DFT results

Al(CH3CH(CH2)CH3)2(N(CH3)2) adsorbed on Al-terminated Al3Ta(110) by r²SCAN+rVV10//rev-vdW-DF2 (remark: the same calculation in rev-vdW-DF2 missed its lab check on binding energies) => harmonic Gibbs free energy of adsorption at 10 Pa and 200 °C -0.70 eV, harmonic Gibbs free energy of adsorption at 10 Pa and 300 °C -0.38 eV, harmonic Gibbs free energy of adsorption at 10 Pa and 400 °C -0.06 eV
antipolar o-HfO₂ (Pbca) with Si substituted at 6.25% of the cation sites, film constrained in plane to the (001) net of the polar phase, biaxially strained by +3%, own lowest-energy orientation, alloy modeled by one Hf₃₀Si₂O₆₄ SQS by DFT (LDA) (remark: not checked against measurements) => energy relative to the monoclinic film 120.4 meV per formula unit
the reaction MoF6* + SiI3* → MoF5* + SiFI3* on Si-terminated Mo3Si(110) by optB88-vdW//rev-vdW-DF2 (remark: this method puts whole depositions too far uphill) => reaction energy for separately adsorbed reactants and products -1.08 eV
Lu-doped wurtzite Ga₀.₇₅Sc₀.₂₅N with Lu on 4.17% of cation sites, zero stress, one Ga₃₄Sc₁₂Lu₂N₄₈ special quasirandom structure (SQS) by r²SCAN+rVV10 (remark: this method missed its lab check) => optical dielectric constant normal to the c-axis 5.73, ε_∞,∥ 5.86
otherwise hydrogen-covered InN(0001) surface, reaction NH2* + H* → NH* + H2(g) (elimination from an adsorbed fragment; the group's H leaves with the other site's H) at two neighbouring top atoms (In-NH2 and In-H), θ(H) = 3/4, in-plane cell area 1.30 nm² by rev-vdW-DF2//r²SCAN+rVV10 (remark: not checked against measurements; the surface rearranged as it relaxed) => activation energy 1.68 eV, E_b,rev referenced to the adsorbed products 0.68 eV
bare (0001)-oriented ruthenium surface, C atom (bonded to 2 H, N and C) of intact adsorbed BuNH2, adsorbate coverage of 0.99 per nm² by r²SCAN ΔSCF on r²SCAN+rVV10 geometries (remark: its lab check passed, but had no case like this) => binding energy of the C 1s photoemission line (zero at the Fermi level, calibrated using one measured line) 285.92 eV
Ir(100) substrate with a pseudomorphic Ti coating, θ = 1 ML by r²SCAN+rVV10 => vacuum level relative to the Fermi level 3.80 eV, closest film–substrate contact to Ir, first film layer 2.64 Å, net Bader charge per atom of the first layer 0.86 e, size of the outermost atomic layer's Hirshfeld spin moment, per atom 1.54 μ_B, d-band center of the top layer relative to the Fermi level 0.96 eV
acetic acid adsorbed on Mo(110), with half a layer of O in threefold hollows (2×1), 0.89 intact molecules per nm² by rev-vdW-DF2 (remark: not checked against measurements) => adsorption energy, defined as E(adsorbate/surface) − E(surface) − E(free adsorbate) -1.29 eV
Al(dmap)(CH3) adsorbed on Al-terminated θ-CuAl2(001) precovered with 10.9 O per nm², 1.83 nm² cell, dmap: 1-dimethylamino-2-propoxide by optB88-vdW//rev-vdW-DF2 (remark: the same calculation in rev-vdW-DF2 missed its lab check on clean surfaces; the surface itself rearranges; the layer rearranges into a lower form than its reference; the clean surface's cell may differ in width) => ΔE_ads relative to the clean surface (positive = weaker adsorption) -1.17 eV
α-aluminum(III) oxide, interstitial magnesium atom (Mgᵢ), most stable configuration on the diffusion path by DFT (r2SCAN) (remark: not checked against measurements) => lowest of the three principal elastic dipole components, charge +2, Fermi level pinned to the VBM (positive = lattice dilation) 6.1 eV, second-largest principal value of the elastic dipole tensor P_ij at q = +2 with the Fermi level at the valence band edge (positive sign for expansion) 6.1 eV, P_max(q = +2, E_F = E_VBM), largest eigenvalue of the elastic dipole tensor (positive = expansion) 40.3 eV
Na (single atom) / free-standing pristine 1L 1T-TiS₂, in its adsorbed configuration by r²SCAN+rVV10 => Bader effective charge of Na, positive for electron loss 0.90 e, Hirshfeld spin moment of Na 0.00 μ_B, net magnetic moment (spin) 0 μ_B, nearest-neighbour Na–S distance 2.73 Å
fcc Ir(111) / one sheet of 2H-TaS2 / fcc Ir(111) junction, listed from the bottom up, matched at 13:9:13 surface cells, strained by up to 1%, each crystal's close-packed rows turned from the last one's by 14° then 14°, the two leads twinned, taking the sheet's zigzag rows by r²SCAN + Landauer transport (remark: this method missed its lab check on sharp joins of pure metals; an idealized interface) => RA product 3.33 fΩ m², mean electron reflectance 86.2 %, specific Landauer conductance (per unit area) 0.2585 ×10¹⁵ S/m²
the reaction CH2NH* → CH2N* + H* on N-terminated ε-TaN(10-11) by harmonic transition-state theory on optB88-vdW//rev-vdW-DF2 (remark: the same calculation in rev-vdW-DF2 missed its lab check on barriers) => log10 of the forward rate constant in s⁻¹ at 200 °C -1.6, log10 of the forward rate constant in s⁻¹ at 300 °C 1.0, log10 of the forward rate constant in s⁻¹ at 400 °C 2.8, lg(k_rev/s⁻¹) at 300 °C, site-normalised, unit coverages -3.1, common logarithm of the reaction probability per molecule striking the surface from the gas at 300 °C 0.0
Nb3Ru5B2 (space group P4/mbm), r2SCAN structure by LAK + Boltzmann transport with a constant relaxation time (remark: the same calculation in r2SCAN missed its lab check on Hall coefficients for a constant mean free path; so anisotropic that a polycrystal's value can lie far from the mean) => weak-field ordinary Hall coefficient at 295 K with the magnetic field along the a axis -0.901 ×10⁻¹⁰ m³/C, normal Hall coefficient at 295 K in a weak magnetic field parallel to c (negative for n-type conduction) 62.9 ×10⁻¹⁰ m³/C, directional mean of the ordinary Hall coefficient for ω_cτ ≪ 1 at 295 K (R_H < 0 for electrons) 20.4 ×10⁻¹⁰ m³/C
gas-phase electron-impact dissociative ionization HBr + e⁻ → H⁺ + Br + 2e⁻ by B2GP-PLYP-D3(BJ)//ωB97X-D3(BJ) (remark: not checked against measurements) => thermochemical threshold E_th(0 K) 17.14 eV
amorphous oxide with a metal composition of In:Ga:Zn = 2:2:1, O atom (bonded to 2 In and 2 Ga; to 1 In and 2 Ga without the defect; 3.87 Å from the defect) at interstitial H (charge +1; as a hydroxyl; nearest metals Zn at 2.4 Å, In at 2.6 Å, In at 2.7 Å, Zn at 2.8 Å and Ga at 2.9 Å) by LAK on r²SCAN geometries (remark: such values missed their lab check; a learned potential made the glass) => ¹⁷O C_Q -4.13 MHz